Computed values

r²SCAN run on AlNiPdPt in No. 47 finished: E_form = -0.63 eV atom⁻¹
PET-OMAD-S (machine-learned potential) run on CuRu4 in C2/m finished: E_form = 0.22 eV atom⁻¹
PET-OMAD-S (machine-learned potential) run on GaZnLiRh in No. 6, superlattice with a 1 + 1 repeat finished: E_form = -0.45 eV atom⁻¹
PET-OMat-S (machine-learned potential) run on Ag4Y2AlLa in No. 129, superlattice with a 2 + 2 repeat finished: E_form = -0.28 eV atom⁻¹
OFR2 run on HfZrGa2Sn4 in Cmmm, 1 + 1 superlattice (remark: doubtful: it includes the strain energy of another functional's geometry) finished: E_form = -0.15 eV atom⁻¹
HSE06+D3(BJ) run on 3R-WS2 in R3m finished: E_form = -1.02 eV atom⁻¹ [measured: WS2 (C7, P63/mmc): formation enthalpy = -259.4 kJ/mol (298.15 K)]
r²SCAN run on GaPdNiBa in No. 10, superlattice with a 1 + 1 repeat finished: E_form = -0.50 eV atom⁻¹
OFR2 run on In2Mg4CaSrO2 in No. 123, superlattice with a 1 + 1 repeat (remark: doubtful: it includes the strain energy of another functional's geometry) finished: E_form = -1.07 eV atom⁻¹
RPA@r2SCAN run on ZnHf2N in No. 166 finished: E_form = -0.95 eV atom⁻¹
PBEsol run on ordered Cr3Sn0.5Ge0.5 in No. 164, superlattice with a 2 + 2 repeat finished: E_form = 0.17 eV atom⁻¹
HSE06 run on InTlNb6 in No. 200, superlattice with a 1 + 1 repeat (remark: doubtful: it includes the strain energy of another functional's geometry) finished: E_form = 0.03 eV atom⁻¹
PET-MAD-S 1.6 (machine-learned potential) run on SnAg2MgTe4 in No. 111 finished: E_form = -0.39 eV atom⁻¹